r2SCAN+rVV10 predicts that a single Mo adatom on Cu(100) with Mn in a quarter of its top layer (remark: not checked against measurements; functionals disagree on its spin; the added element's arrangement is assumed) has a surface exchange barrier of 0.821 eV. DFT (PBEsol) gives a single Mo adatom on W(110) with Bi in a quarter of its top layer (remark: not checked against measurements; the adatom is metastable, as it's lower once it enters or rearranges the surface; it may sink or react before it hops; the added element's arrangement is assumed) a surface exchange barrier of 0.759 eV. DFT (PBEsol) gives a single Cu atom adsorbed on a pseudomorphic Ag bilayer on Mo(110) (remark: not checked against measurements; the added element's arrangement is assumed) a surface exchange barrier of 0.811 eV. RPBE predicts that a single ruthenium adatom on a pseudomorphic cobalt monolayer on ruthenium (0001) (remark: not checked against measurements; the adatom is metastable, as it's lower once it enters or rearranges the surface; it's partly embedded in the top layer; functionals disagree on its spin; the added element's arrangement is assumed) has a surface exchange barrier of 0.359 eV. DFT (PBEsol) predicts that a single Ru adatom on Ta(110) with 0.25 ML Sn substituted into the top layer (remark: not checked against measurements; the added element's arrangement is assumed) has a surface exchange barrier of 0.856 eV. DFT (PBEsol) predicts that a single Ir adatom on Ir(111) with Pb in a quarter of its top layer (remark: not checked against measurements; the adatom is metastable, as it's lower once it enters or rearranges the surface; it may sink or react before it hops; the added element's arrangement is assumed) has a surface exchange barrier of 0.686 eV. r2SCAN+rVV10 predicts that a single Fe adatom on Fe(100) (remark: this method missed its lab check on barriers) has a surface exchange barrier of 1.439 eV.